Calculated properties

Task: estimate the optB88-vdW result for the ordered Hf0.25Zr0.5Ti0.25N(110) surface [P4mm] (thickness t = 6.7 Å).
Answer: E_vac − EF 2.66 eV